Simulation summary

Task: estimate the DFT-r2SCAN result for an O atom (bonded to 1 In, 1 Ga and 1 Zn; 2.86 Å from the defect) at interstitial H (charge -1; as H on metal; nearest metals Zn at 1.8 Å, In at 1.9 Å, Ga at 2.6 Å, Zn at 2.7 Å and Ga at 3.4 Å) in amorphous InGaZnO4 of low density (5.53 g/cm³) (remark: not checked against measurements; a learned potential made the glass; usually not the lowest form at this charge; without the cell's charged background, about 0.2 eV higher per unit of positive charge; with the core hole its sign may differ).
Answer: initial-state O 1s core-level shift (CLS) from the mean O binding energy in the defect-free film 0.08 eV and initial-state O 1s core-level binding energy shift relative to the same atom in the defect-free structure 0.21 eV

Task: estimate the RPBE//r²SCAN+rVV10 result for the etch step (*O)2SiF2 + H2O(g) → (*O)SiF2(OH) + *OH (H2O breaking the Si-O back bond; once the site has reacted with 1 HF) on (101) surface of α-cristobalite SiO2 with 4.9 fluorine atoms per square nanometer (1.63 nm² cell) (remark: r2SCAN+rVV10 missed its lab check on barriers; a lower path may exist).
Answer: activation energy E_a with respect to the adsorbed reactant state 1.26 eV, barrier height relative to the separated reactants 1.35 eV, reverse barrier 0.96 eV and overall E_a (max. rise from any state to a later state) 1.35 eV